Simulation summary

Q: What does PBE+D3(BJ) give for an isolated sheet of rhombohedral Sb2Se3 (2 ML)?
A: The conduction band minimum below the vacuum level is 4.88 eV.
When Sb2Se3 (Pnma) is measured, the electron affinity is 4.15 eV.

Q: What does HSE06@PBE give for a (11-20)-oriented surface of ordered Mg0.5Zn0.5O (#160) (slab thickness = 8.2 Å)?
A: The conduction band minimum below the vacuum level is 3.41 eV.